- S$_{2}$SnSr (space group Pm, #6): PBEsol theoretical density 4.392 g/cm³, average nearest-neighbor distance ⟨d$_{NN}$⟩ 2.764 Å, lattice parameter along the a axis 4.189 Å, length of lattice vector b 4.139 Å, lattice parameter c 5.899 Å, ∠(a, c) of the conventional cell 91.31 degrees